r²SCAN gives Na$_2$ZnSnO$_4$ [C222$_1$] a hole effective mass m$_h$* harmonically averaged over directions of 1.449 m0.
GGA-PBEsol predicts that GaBN$_2$ [R3m] (at 20 GPa) has a hole effective mass m$_h$* harmonically averaged over directions of 0.628 m0.
r²SCAN gives ZrSiO4 [I41/amd] (+1.5% biaxial strain in the (100) plane, other dimensions held) a hole effective mass m$_h$* harmonically averaged over directions of 2.368 m0, a strain energy of 8.344 meV/atom and a mean biaxial stress (tension positive) of 8.354 GPa.
PBE+D3(BJ) predicts that MoSeS [P$\bar{6}$m2] (+1.5% biaxial strain in the (0001) plane) has a hole effective mass m$_h$* harmonically averaged over directions of 0.761 m0, a strain energy of 5.977 meV/atom and a mean biaxial stress (tension positive) of 3.556 GPa.
GGA-PBE predicts that SrPbZr2O6 [I-42m] (+3% biaxial strain in the (001) plane) has a hole effective mass m$_h$* harmonically averaged over directions of 1.633 m0.
PW91 gives BiIn$_3$O$_6$ [R3] (+2.4% biaxial strain in the (11-20) plane, other dimensions held) (remark: doubtful) a hole effective mass m$_h$* harmonically averaged over directions of 2.618 m0.
optB88-vdW gives Ge$_3$Br$_2$I$_4$ [P$\bar{3}$m1] a hole effective mass m$_h$* harmonically averaged over directions of 1.560 m0, a G$_{Hill}$ of 9.12 GPa, a Hill Young's modulus E$_H$ of 23.47 GPa, a stiffness matrix element C11 of 39.49 GPa and a stiffness matrix element C12 of 13.22 GPa.
GGA-PBE gives InAlO$_3$ [R$\bar{3}$c] a hole effective mass m$_h$* harmonically averaged over directions of 1.859 m0.
GGA-PBE predicts that MgZnF$_4$ [P$\bar{4}$2$_1$m] (remark: doubtful) has a hole effective mass m$_h$* harmonically averaged over directions of 4.998 m0.
WC predicts that TiSiC$_2$ [P6$_3$mc] (remark: doubtful) has a hole effective mass m$_h$* harmonically averaged over directions of 1.574 m0.
r²SCAN gives GeSn$_2$N$_4$ [Pm] (at 4 GPa) (remark: doubtful) a hole effective mass m$_h$* harmonically averaged over directions of 1.805 m0.
GGA-PBEsol gives K$_5$NaSe$_3$ [P$\bar{6}$2m] (remark: doubtful) a hole effective mass m$_h$* harmonically averaged over directions of 0.642 m0.
r²SCAN predicts that Pb6SeTe5 [P-3m1] (-1% uniaxial strain along [11-20]) (remark: doubtful) has a hole effective mass m$_h$* harmonically averaged over directions of 0.133 m0.
SCAN gives Ga$_2$AlBN$_4$ [Pm] (remark: doubtful) a hole effective mass m$_h$* harmonically averaged over directions of 0.556 m0.
GGA-PBE gives SrPbTi$_2$O$_6$ [I$\bar{4}$2m] (remark: doubtful) a hole effective mass m$_h$* harmonically averaged over directions of 1.053 m0.
PW91 gives TiGe$_2$O$_6$ [C222] (remark: doubtful) a hole effective mass m$_h$* harmonically averaged over directions of 3.528 m0.
LAK predicts that Mg$_2$Zn$_3$Se$_5$ [R3m] has a hole effective mass m$_h$* harmonically averaged over directions of 0.460 m0.
GGA-PBEsol gives Ge$_5$O$_6$ [P2$_1$/c] a hole effective mass m$_h$* harmonically averaged over directions of 0.913 m0.
LDA (VWN) gives ScInN2 [P3m1] (remark: doubtful) a hole effective mass m$_h$* harmonically averaged over directions of 0.617 m0.
r²SCAN gives Li$_2$SiO$_3$ [Cmc2$_1$] (-2.4% biaxial strain in the (100) plane) a hole effective mass m$_h$* harmonically averaged over directions of 2.191 m0, a strain energy of 6.000 meV/atom and a mean biaxial stress (tension positive) of -4.169 GPa.
GGA-PBE predicts that Sr$_2$HfZrO$_6$ [I4/m] (remark: doubtful) has a hole effective mass m$_h$* harmonically averaged over directions of 2.268 m0.
WC+SOC predicts that cubic perovskite RbZnF$_3$ [Pm$\bar{3}$m] (remark: doubtful) has a hole effective mass m$_h$* harmonically averaged over directions of 1.148 m0.
GGA-PBEsol gives Ba$_2$SnZrO$_6$ [P4/mmm] (remark: doubtful) a hole effective mass m$_h$* harmonically averaged over directions of 1.324 m0.
DFT-LDA gives ScAl$_3$O$_6$ [P$\bar{3}$m1] (at 4 GPa) a hole effective mass m$_h$* harmonically averaged over directions of 0.807 m0.
WC predicts that a nanosheet of PbCdBr$_4$ has a hole effective mass m$_h$* harmonically averaged over directions of 1.115 m0.
GGA-PBE predicts that Zn$_4$HfSiO$_8$ [I$\bar{4}$] (remark: doubtful) has a hole effective mass m$_h$* harmonically averaged over directions of 3.468 m0.
When unstrained InSe (hexagonal) is measured, the hole mass is 0.5 m_e (in the basal plane). PBE+D3 predicts that beta-InSe (-3% biaxial strain in the (0001) plane) has a hole effective mass m$_h$* harmonically averaged over directions of 0.223 m0, a strain energy of 13.78 meV/atom and a mean biaxial stress (tension positive) of -2.529 GPa.
In experiments on unstrained TiO2 (anatase, I41/amd), the hole mass is 0.8 m_e. GFN1-xTB (tight binding) predicts that rutile TiO$_2$ [P4$_2$/mnm] (+0.75% shear strain between [100] and [001]) has a hole effective mass m$_h$* harmonically averaged over directions of 0.854 m0, a strain energy of 0.170 meV/atom and a shear stress component of 0.767 GPa.
GGA-PBEsol predicts that YLuSi$_2$O$_7$ [C2/m] (-1% biaxial strain in the (100) plane) has a hole effective mass m$_h$* harmonically averaged over directions of 2.870 m0, a strain energy of 1.849 meV/atom and a mean biaxial stress (tension positive) of -2.132 GPa.
GGA-PBEsol gives InGa$_2$AlAs$_4$ [Pm] (+1.6% uniaxial strain along [010]) a hole effective mass m$_h$* harmonically averaged over directions of 0.079 m0, a strain energy of 1.765 meV/atom and a tension-positive uniaxial stress of 1.511 GPa.
DFT-LDA predicts that Al3As2Sb [Cm] (+3% biaxial strain in the (001) plane, other dimensions held) has a hole effective mass m$_h$* harmonically averaged over directions of 0.185 m0, a strain energy of 20.53 meV/atom and a mean biaxial stress (tension positive) of 4.178 GPa.
DFT-LDA gives CdSn$_5$S$_6$ [Pm] (-1.5% biaxial strain in the (010) plane) a hole effective mass m$_h$* harmonically averaged over directions of 0.285 m0.